First-principles data

1. alpha-MoO3 (space group Pnma), Br on O's site, on the 4c site with 1 Mo neighbours at a mean 1.67 Å: HSE06 distance from the Br atom to its nearest neighbour, Mo (charge +1) 2.28 Å, displacement of the Br atom from the lattice site (charge +1) 0.27 Å, distance from the Br atom to its nearest neighbour, Mo (charge 0) 2.34 Å, displacement of the Br atom from the lattice site (charge 0) 0.27 Å
2. antiparallel bilayer of CdI2-type CaCl2 in AbC CbA stacking, stacking written from the bottom layer up, anion sites capitalized: LDA (remark: not checked against measurements) energy relative to AbC AcB stacking 55.43 meV per unit cell, interlayer spacing between the facing atomic planes 3.538 Å
3. amorphous Al2O3 on amorphous In3GaZn2O8, O vacancy with added H and F (charge +2; 1.5 Å into the amorphous Al2O3 from the interface; nearest its centre are F at 1.2 Å, Al at 1.4 Å and O at 1.7 Å) in a stack: PBEsol on HSE06 geometries (remark: atoms' shifts narrowly missed their lab check; one small model of the interface; includes a wider rearrangement of the stack) initial-state O 1s binding-energy shift caused by the defect (one atom 4.9 Å from the defect's centre) 0.40 eV
4. aqueous conversion of [Al(C9H6NO)(H2O)4]²⁺ (octahedral, singlet, ligand bound by 1 phenolic O and 1 ring N) to [Al(C9H7NO)(OH)(H2O)4]²⁺ (octahedral, singlet, ligand bound by 1 phenolic O, protonated at ring N), balanced by liquid water; ligand, in any protonation state: 8-hydroxyquinolinate: ωB97M-V/SMD//B3LYP-D4 with no outer waters (remark: not checked against measurements) standard Gibbs energy change at 25 °C 10.7 kJ/mol
5. (101) surface of α-cristobalite SiO2 with a single-silanol density of 4.9 nm⁻², etch step (*NH)SiF2(CH3) + H2O(g) → *NH2 + SiF2(CH3)(OH)(g) (H2O breaking the last Si-N back bond), cell area 1.63 nm²: transition-state theory on HSE06-D3(BJ)//r2SCAN+rVV10 (remark: r2SCAN+rVV10 missed its lab check on barriers) log10 of the rate of crossing the barrier in s⁻¹ (from the gas at 1 Torr, per free site, 25 °C) -7.8, log10 of the rate of crossing the barrier in s⁻¹ (from the gas at 1 Torr, per free site, 250 °C) -3.6, log10 of the rate of crossing the barrier in s⁻¹ (from the gas at 1 Torr, per free site, 600 °C) -1.2, log10 of the rate constant of crossing the barrier in s⁻¹ (from the adsorbed state, 25 °C) -6.8, log10 of the rate constant of crossing the barrier in s⁻¹ (from the adsorbed state, 250 °C) 1.6, log10 of the rate constant of crossing the barrier in s⁻¹ (from the adsorbed state, 600 °C) 6.0
6. amorphous Ga-Zn oxide (Ga:Zn = 2:1), O atom (bonded to 2 Ga and 1 Zn; 3.49 Å from the defect) at interstitial H (charge -1; as a hydroxyl; nearest metals Ga at 2.5 Å, Zn at 2.5 Å, Zn at 2.5 Å, Ga at 3.0 Å and Ga at 3.0 Å): r²SCAN (remark: not checked against measurements; a learned potential made the glass; metals trap two of the electrons; includes a lasting rearrangement of the glass; without the cell's charged background, about 0.2 eV higher per unit of positive charge; with the core hole its sign may differ) initial-state O 1s binding-energy shift (relative to its element's mean in the defect-free film) -0.03 eV, initial-state O 1s binding-energy shift (relative to the same atom without the defect) -0.26 eV
7. amorphous ternary oxide containing indium and gallium in a mole ratio of 1 to 5, O atom (bonded to 1 In and 2 Ga at 1.84 to 2.10 Å), defect-free quenched configuration #4: r2SCAN with semicore states (remark: such values missed their lab check; a learned potential made the glass) quadrupole coupling C_Q of ¹⁷O 4.52 MHz
8. diamond-cubic germanium (space group Fd-3m, no. 227), Ni(Ge), 1 × 10²⁰ neutral defects per cubic centimeter: PBEsol (partly with r2SCAN force constants) + T-matrix and Boltzmann transport (remark: the same calculation in r2SCAN missed its lab check; rough, as its electronic state depends on the k-points; the host's gap nearly or wholly closes in this functional; rough, as an atom is too loosely held to be harmonic; the force constants are rough) mean phonon-defect scattering rate (0.5 THz) 19 ns⁻¹, mean phonon-defect scattering rate (1 THz) 60 ns⁻¹, mean phonon-defect scattering rate (1.5 THz) 27 ns⁻¹, mean phonon-defect scattering rate (2 THz) 62 ns⁻¹, mean phonon-defect scattering rate (3 THz) 75 ns⁻¹, mean phonon-defect scattering rate (4 THz) 11 ns⁻¹
9. neutral complex [Ru(C2H4NO2)(OH)(H2O)3] in water, octahedral, singlet, ligand bound by 1 amine N and 1 carboxyl O; ligand, in any protonation state: glycinate: B3LYP-D4/C-PCM with no outer waters O-H bond length of the most positive H 0.970 Å, zero-point energy 414.0 kJ/mol, coordination number of Ru 6
10. intermediate of the gas-phase ligand exchange Cu(dmap)2 + SiH3N(CH3)2 → Cu(N(CH3)2)(dmap) + SiH3OCH(CH2N(CH3)2)(CH3), doublet, with both the old and the new bonds; dmap: 1-dimethylamino-2-propoxide: r2SCAN-D4//ωB97X-D3(BJ) (remark: not checked against measurements) enthalpy at 298 K relative to the separated reactants -33.5 kJ/mol
11. SiO2 on (001) silicon (model 3), Si atom (bonded to 4 Si at 2.43 to 2.51 Å; 1.8 Å from the defect's centre; 3.4 Å into the Si from the interface) at a Si vacancy with added H (charge 0; spin moment 1 μB; 3.0 Å into the Si from the interface) in a stack: r2SCAN ΔSCF on HSE06 geometries (remark: atoms' shifts narrowly missed their lab check; one small model of the interface; the mean of any spin-split line; atoms move off their sites; the frozen core made Si's shifts 12% too large in test molecules) core-level Si 2p binding-energy shift (relative to the same atom without the defect) 0.32 eV
12. amorphous Ga-Zn oxide (Ga:Zn = 1:2), Ga atom (bonded to 4 O at 1.82 to 1.86 Å) (the higher in coupling of 2 such), defect-free, quenched sample 7: LAK on r2SCAN geometries (remark: such values missed their lab check; a learned potential made the glass) quadrupole coupling C_Q of ⁷¹Ga 10.9 MHz